Simulation summary

Compound; Symmetry; System; Method; Remark; Energy relative to the wurtzite structure [meV/atom]
InN; F-43m; -; rVV10; -; 6.80
rock-salt CdS; Fm-3m; -; PBE+D3(BJ); -; 49.82
wurtzite CdSe; P63mc; started as Cmc21; Stillinger-Weber (force field); -; 0.00
3C-aluminium nitride; -; -; r2SCAN+rVV10; doubtful: it includes the strain energy of another functional's geometry; 23.61